Sn_Si at the a-Ti0.62(Si,Ge)0.38/Si0.5Ge0.5 contact (sample 3, plane 1, site 1, neighbors: 3 Ti, 2 Ge, 1 Si); a tunnelling model on r²SCAN (VASP, relaxed); log10 of the specific contact resistivity in Ω·cm²: -9.02